Within r2SCAN, AgSc₃S [#62] is found to have a ρ_ph(300 K) along the best-conducting direction (r2SCAN) of 46.19 μΩ-cm. ScZr3N4 [Pm-3m] was studied in r2SCAN, where its ρ_ph(300 K) along the best-conducting direction (r2SCAN) equals 12.72 μΩ-cm, its resistivity ratio of the least conductive to the most conductive direction at the r2SCAN level equals 1.00, its r2SCAN electron-phonon resistivity at 77 K in the Ziman approximation equals 0.96 μΩ-cm, its temperature coefficient of the phonon-limited resistivity at 300 K in r2SCAN equals 0.446 % per K, its r2SCAN Drude scattering time τ at 300 K equals 6.5 fs and its intraband plasma energy at the r2SCAN level equals 7.72 eV. Zr₃SbN [#63] was studied in r2SCAN, where its ρ_ph(300 K) along the best-conducting direction (r2SCAN) equals 45.85 μΩ-cm. Within r2SCAN, Sc₆O₅ [#12] is found to have a ρ_ph(300 K) along the best-conducting direction (r2SCAN) of 72.09 μΩ-cm. Within r2SCAN, Sc₅GeSe₅ [#12] is found to have a ρ_ph(300 K) along the best-conducting direction (r2SCAN) of 25.47 μΩ-cm. Nd₆CaSe₈ [#225] was studied in r2SCAN, where its ρ_ph(300 K) along the best-conducting direction (r2SCAN) equals 31.62 μΩ-cm. Within r2SCAN, Nd₃Ba₂Te₆ [#12] is found to have a ρ_ph(300 K) along the best-conducting direction (r2SCAN) of 47.88 μΩ-cm. NbZrN [#129] was studied in r2SCAN, where its ρ_ph(300 K) along the best-conducting direction (r2SCAN) equals 21.75 μΩ-cm. Within r2SCAN, LaAgIn5 [P4/mmm] is found to have a ρ_ph(300 K) along the best-conducting direction (r2SCAN) of 20.94 μΩ-cm, a resistivity ratio of the least conductive to the most conductive direction at the r2SCAN level of 1.41, a r2SCAN electron-phonon resistivity at 77 K in the Ziman approximation of 5.15 μΩ-cm, a temperature coefficient of the phonon-limited resistivity at 300 K in r2SCAN of 0.341 % per K, a r2SCAN Drude scattering time τ at 300 K of 7.1 fs and an intraband plasma energy at the r2SCAN level of 5.46 eV. Laves phase Cu₃Mg₂Si was studied in r2SCAN, where its ρ_ph(300 K) along the best-conducting direction (r2SCAN) equals 4.42 μΩ-cm, its resistivity ratio of the least conductive to the most conductive direction at the r2SCAN level equals 2.30, its r2SCAN electron-phonon resistivity at 77 K in the Ziman approximation equals 0.77 μΩ-cm, its temperature coefficient of the phonon-limited resistivity at 300 K in r2SCAN equals 0.390 % per K, its r2SCAN Drude scattering time τ at 300 K equals 23.5 fs and its intraband plasma energy at the r2SCAN level equals 5.42 eV. permingeatite (Cu₃SbSe₄) was studied in r2SCAN, where its ρ_ph(300 K) along the best-conducting direction (r2SCAN) equals 65.52 μΩ-cm. Within r2SCAN, Nd₄Sb₃ [#220] is found to have a ρ_ph(300 K) along the best-conducting direction (r2SCAN) of 140.61 μΩ-cm. Within r2SCAN, ordered Hf₀.₅Ti₀.₅C [#166] is found to have a ρ_ph(300 K) along the best-conducting direction (r2SCAN) of 13.00 μΩ-cm, a resistivity ratio of the least conductive to the most conductive direction at the r2SCAN level of 1.10, a r2SCAN electron-phonon resistivity at 77 K in the Ziman approximation of 0.78 μΩ-cm, a temperature coefficient of the phonon-limited resistivity at 300 K in r2SCAN of 0.518 % per K, a r2SCAN Drude scattering time τ at 300 K of 25.0 fs and an intraband plasma energy at the r2SCAN level of 3.76 eV. In₂Ag₃Ba₂ [#63] was studied in r2SCAN, where its ρ_ph(300 K) along the best-conducting direction (r2SCAN) equals 44.60 μΩ-cm, its resistivity ratio of the least conductive to the most conductive direction at the r2SCAN level equals 1.39, its r2SCAN electron-phonon resistivity at 77 K in the Ziman approximation equals 11.92 μΩ-cm, its temperature coefficient of the phonon-limited resistivity at 300 K in r2SCAN equals 0.340 % per K, its r2SCAN Drude scattering time τ at 300 K equals 8.9 fs and its intraband plasma energy at the r2SCAN level equals 3.21 eV. InMg₂N [#194] was studied in r2SCAN, where its ρ_ph(300 K) along the best-conducting direction (r2SCAN) equals 29.78 μΩ-cm, its resistivity ratio of the least conductive to the most conductive direction at the r2SCAN level equals 7.17, its r2SCAN electron-phonon resistivity at 77 K in the Ziman approximation equals 9.12 μΩ-cm, its temperature coefficient of the phonon-limited resistivity at 300 K in r2SCAN equals 0.348 % per K, its r2SCAN Drude scattering time τ at 300 K equals 4.9 fs and its intraband plasma energy at the r2SCAN level equals 4.88 eV. InTaHf₂C₂ [#194] was studied in r2SCAN, where its ρ_ph(300 K) along the best-conducting direction (r2SCAN) equals 14.93 μΩ-cm.